Computed values

ωB97X-D3(BJ) predicts that the bimolecular gas-phase exchange Rh(CH<sub>3</sub>)<sub>3</sub>F<sub>3</sub> + Al(CH<sub>3</sub>)<sub>3</sub> → Rh(CH<sub>3</sub>)<sub>4</sub>F<sub>2</sub> + Al(CH<sub>3</sub>)<sub>2</sub>F has a Al-C distance (reacting bond in the second reactant) of 1.96 Å, a Al-C Mayer bond order (reacting bond in the second reactant) of 1.05 and a Hirshfeld charge on the Al in the second reactant of 0.59 e.

ωB97X-D3(BJ) predicts that the gas-phase reaction Al(CH<sub>3</sub>CH(CH<sub>3</sub>)O)(CH<sub>3</sub>)Cl + HCl → Al(CH<sub>3</sub>CH(CH<sub>3</sub>)O)Cl<sub>2</sub> + CH<sub>4</sub> has a Al-C distance (reacting bond in the first reactant) of 1.93 Å, a Al-C Mayer bond order (reacting bond in the first reactant) of 1.13, a Hirshfeld charge on the Al in the first reactant of 0.60 e, a H-Cl distance (reacting bond in the second reactant) of 1.28 Å and a H-Cl Mayer bond order (reacting bond in the second reactant) of 0.99.

ωB97X-D3(BJ) predicts that the transition state of the gas-phase ligand exchange Ni(CH2CHCH2)Cp + Al(C2H5)3 → Ni(C2H5)Cp + Al(CH2CHCH2)(C2H5)2 (step 1 of 2 on the singlet surface) (remark: spin-contaminated) has a Al-C distance (bond that the reaction forms) of 2.33 Å and a Al-C Mayer bond order (bond that the reaction forms) of 0.40.

ωB97X-D3(BJ) gives the gas-phase protolysis Al(CH3CH(CH3)O)(CH3)(OH) + H2O → Al(CH3CH(CH3)O)(OH)2 + CH4 a Al-C distance (reacting bond in the first reactant) of 1.94 Å, a Al-C Mayer bond order (reacting bond in the first reactant) of 1.11, a Hirshfeld charge on the Al in the first reactant of 0.64 e, a H-O distance (reacting bond in the second reactant) of 0.96 Å and a H-O Mayer bond order (reacting bond in the second reactant) of 1.00.